{"formula": "Co1 Fe1 Nb10", "sg": "I4/mmm", "xc": "PBEsol+DMFT", "maximum PM-phase persistent d-shell moment [μB]": 0.578, "instantaneous d-shell moment (maximum over sites) [μB]": 1.932, "effective mass enhancement": 1.258}
{"formula": "Al1 Ga3 Ge4 Mn4", "sg": "I4mm", "xc": "PBEsol+DMFT", "maximum PM-phase persistent d-shell moment [μB]": 2.196, "instantaneous d-shell moment (maximum over sites) [μB]": 2.751}
{"formula": "Co2 Ga1 Ir2 Mn2 Si1", "sg": "P4̄m2", "case": "point defect Ge_Ga, 1 out of 4", "xc": "PBEsol+DMFT", "maximum PM-phase persistent d-shell moment [μB]": 3.615, "instantaneous d-shell moment (maximum over sites) [μB]": 3.763}
{"formula": "Ag1 Al4 Co2 Ni1", "sg": "C2/m", "case": "point defect Zn_Co, 1 out of 8", "xc": "PBEsol+DMFT", "maximum PM-phase persistent d-shell moment [μB]": 0.322, "instantaneous d-shell moment (maximum over sites) [μB]": 1.339}
{"formula": "CaMnAsH", "sg": "P4/nmm", "case": "(100) surface, 7.6 Å film", "xc": "PBEsol+DMFT", "maximum PM-phase persistent d-shell moment [μB]": 3.312, "instantaneous d-shell moment (maximum over sites) [μB]": 3.494}
{"formula": "H6 Lu1 Na1 Ru1", "sg": "F4̄3m", "xc": "PBEsol+DMFT", "maximum PM-phase persistent d-shell moment [μB]": 0.018, "instantaneous d-shell moment (maximum over sites) [μB]": 1.258}
{"formula": "Ge2 Mn3 Si1 Zr3", "case": "(101̄0) thin film, film thickness ~11 Å, plane indexed on the ordered lattice", "xc": "PBEsol+DMFT", "maximum PM-phase persistent d-shell moment [μB]": 2.901, "instantaneous d-shell moment (maximum over sites) [μB]": 3.226}
{"formula": "Co1 Hg1 Zr1", "sg": "P6̄2m", "xc": "PBEsol+DMFT", "maximum PM-phase persistent d-shell moment [μB]": 0.373, "instantaneous d-shell moment (maximum over sites) [μB]": 1.454, "effective mass enhancement": 1.350}
{"formula": "B2 MnPd", "case": "vanadium at the Mn position, 1 out of 16", "xc": "PBEsol+DMFT", "remark": "not the ground state", "maximum PM-phase persistent d-shell moment [μB]": 4.007, "instantaneous d-shell moment (maximum over sites) [μB]": 4.081}
{"formula": "As1 Ni1 Zn1", "sg": "P4/nmm", "case": "(001) slab, 11.0 Å thick film", "xc": "PBEsol+DMFT", "maximum PM-phase persistent d-shell moment [μB]": 0.073, "instantaneous d-shell moment (maximum over sites) [μB]": 0.956, "effective mass enhancement": 1.223}
{"formula": "LiNbO3-type magnesium metatitanate", "sg": "R3c", "xc": "PBEsol+DMFT", "maximum PM-phase persistent d-shell moment [μB]": 0.000, "instantaneous d-shell moment (maximum over sites) [μB]": 1.173}
{"formula": "chalcopyrite AgGaS2", "sg": "I-42d", "case": "Pd substituting for Ag, 25% Pd", "xc": "PBEsol+DMFT", "maximum PM-phase persistent d-shell moment [μB]": 0.697, "instantaneous d-shell moment (maximum over sites) [μB]": 0.910}
{"formula": "CoC14N2H18O5", "sg": "Pm", "xc": "PBEsol+DMFT", "maximum PM-phase persistent d-shell moment [μB]": 2.868, "instantaneous d-shell moment (maximum over sites) [μB]": 2.895}
{"formula": "MnIr7", "sg": "I4/mmm", "xc": "PBEsol+DMFT", "maximum PM-phase persistent d-shell moment [μB]": 2.623, "instantaneous d-shell moment (maximum over sites) [μB]": 3.059}
{"formula": "Ni2MnFe", "sg": "P4/mmm", "xc": "PBEsol+DMFT", "maximum PM-phase persistent d-shell moment [μB]": 2.764, "instantaneous d-shell moment (maximum over sites) [μB]": 3.162}
{"formula": "Al3 Pd2 Pt1 Zr3", "sg": "P6̄2m", "case": "(101̄0) slab, 6.0 Å thick film", "xc": "PBEsol+DMFT", "maximum PM-phase persistent d-shell moment [μB]": 0.024, "instantaneous d-shell moment (maximum over sites) [μB]": 0.770, "effective mass enhancement": 1.004}
{"formula": "Mg2VI6", "sg": "P-31m", "case": "neutral I-on-Mg antisite, 27-atom cell", "xc": "PBEsol+DMFT", "maximum PM-phase persistent d-shell moment [μB]": 3.072, "instantaneous d-shell moment (maximum over sites) [μB]": 3.180}
{"formula": "TiAuAl2", "sg": "P4/mmm", "xc": "PBEsol+DMFT", "maximum PM-phase persistent d-shell moment [μB]": 0.173, "instantaneous d-shell moment (maximum over sites) [μB]": 1.667}
{"formula": "VRhAs", "sg": "Pnma", "case": "(100) surface, 6.0 Å film", "xc": "PBEsol+DMFT", "maximum PM-phase persistent d-shell moment [μB]": 0.322, "instantaneous d-shell moment (maximum over sites) [μB]": 1.851, "effective mass enhancement": 1.255}
{"formula": "Al2 Ru1", "sg": "Fddd", "case": "point defect Ti_Ru, 1 out of 8", "xc": "PBEsol+DMFT", "maximum PM-phase persistent d-shell moment [μB]": 0.916, "instantaneous d-shell moment (maximum over sites) [μB]": 1.832}
{"formula": "Cr₂B (dichromium boride)", "sg": "I4/mcm", "case": "point defect S_B, 1 out of 8", "xc": "PBEsol+DMFT", "maximum PM-phase persistent d-shell moment [μB]": 0.251, "instantaneous d-shell moment (maximum over sites) [μB]": 1.958}
{"formula": "Fe1 Mn1 Ni4 Pt2", "sg": "C2/m", "xc": "PBEsol+DMFT", "maximum PM-phase persistent d-shell moment [μB]": 3.571, "instantaneous d-shell moment (maximum over sites) [μB]": 3.730}
{"formula": "B1 Co6 Hf2", "sg": "P4/mmm", "xc": "PBEsol+DMFT", "maximum PM-phase persistent d-shell moment [μB]": 0.311, "instantaneous d-shell moment (maximum over sites) [μB]": 1.446}
{"formula": "Ge1 Mn1 Zr1", "sg": "I4/mmm", "case": "(001) slab, 13.5 Å thick film", "xc": "PBEsol+DMFT", "maximum PM-phase persistent d-shell moment [μB]": 2.905, "instantaneous d-shell moment (maximum over sites) [μB]": 3.259}